Calculated properties

CoCuNiSn (space group F-43m) | DFT (LDA) | net magnetic moment μ 0.07 μ_B/atom
PbCd$_{2}$S$_{2}$Se (space group P3m1) | DFT-r2SCAN (remark: doubtful: it includes the strain energy of another functional's geometry) | formation energy per atom -0.64 eV/atom
Ge$_{2}$SeTe (space group Pmn2$_{1}$) | r2SCAN+rVV10 (remark: doubtful: two programs disagree under rev-vdW-DF2) | unit-cell edge length b 11.38 Å | unit-cell parameter c 4.624 Å
NaCu$_{3}$O$_{2}$ (space group R-3m) | GW (G0W0@PBE) | calculated bandgap 2.51 eV